We ran HSE06 ΔSCF on r2SCAN+rVV10 geometries on a Cl atom (in Cl4Ta; bonded to Ta, and to Zn of the surface; one of 2 alike) of reacted TaCl5 (split into Cl4Ta (on F, O and Zn) and Cl (on Zn)) on fluorinated w-ZnO(10-10), 11.9 F nm⁻² (θ = 0.75 nm⁻²) (remark: not checked against measurements; the surface is metastable, as it has a lower form; other products may be lower) and found that its Cl 2p3/2 chemical shift referenced to gas-phase TaCl5, mean of 5 Cl bonded to Ta is 0.24 eV.

We ran r2SCAN ΔSCF on r2SCAN+rVV10 geometries on a Cl atom (in ClZr; bonded to Zr) of the adsorbed product of the step O-H* + (O)2ZrCl2* → (O)3ZrCl* + HCl (earlier: ZrCl4 binds at O-H and loses Cl as HCl, then the grafted group loses Cl as HCl to another O-H) on hydroxyl-covered (0001) face of alpha-Al2O3 bearing 15.3 bridged OH groups per square nanometre (θ = 0.73 nm⁻²) (remark: not checked against measurements; the product may have lower forms) and found that its E_B(Cl 2p3/2) − E_B(Cl 2p3/2, Cl bonded to Zr in ZrCl4 gas) is -3.16 eV, its initial-state contribution to the Cl 2p3/2 core-level shift relative to Cl bonded to Zr in gas-phase ZrCl4 is -2.56 eV and its final-state contribution to the Cl 2p3/2 core-level shift relative to Cl bonded to Zr in gas-phase ZrCl4 is -0.60 eV.